First-principles data

orthorhombic Ni3B (Pnma, No. 62); LDA; density 8.79 g cm⁻³; energy relative to competing phases -24 meV per atom; Fermi-level density of states 0.65 per eV per atom; vs measured: density 8.17 g/cm³ (298 K)
orthorhombic Ag5Pd6Sb (Immm, No. 71); r²SCAN; density 10.97 g cm⁻³; energy relative to competing phases -3 meV per atom; cohesive energy (E_coh) 3.65 eV/atom; Fermi-level density of states 0.26 per eV per atom
monoclinic Ga9Ni13 (C2/m, No. 12); r²SCAN; density 8.78 g cm⁻³; energy relative to competing phases -5 meV per atom; cohesive energy (E_coh) 4.29 eV/atom; Fermi-level density of states 0.45 per eV per atom
cubic Mn3NiCu2O8 (P4_332, No. 212); r²SCAN; density 5.69 g cm⁻³; energy relative to competing phases -19 meV per atom; cohesive energy (E_coh) 4.83 eV/atom
Nb2RuB2 (P4/mnc); PBEsol; density 8.79 g cm⁻³; energy relative to competing phases 31 meV per atom; Fermi-level density of states 0.59 per eV per atom
rhombohedral Zr3O2 (R-3c, No. 167); r²SCAN+rVV10; density 7.12 g cm⁻³; energy relative to competing phases 60 meV per atom; cohesive energy (E_coh) 7.08 eV/atom; Fermi-level density of states 0.16 per eV per atom
cubic ZnMg2 (Fm-3m, No. 225); r²SCAN; density 2.86 g cm⁻³; energy relative to competing phases 140 meV per atom; cohesive energy (E_coh) 1.57 eV/atom; Fermi-level density of states 0.45 per eV per atom
orthorhombic CeAsS (Pnma, No. 62); r²SCAN+rVV10; density 6.05 g cm⁻³; energy relative to competing phases -111 meV per atom; cohesive energy (E_coh) 5.33 eV/atom; Fermi-level density of states 0.40 per eV per atom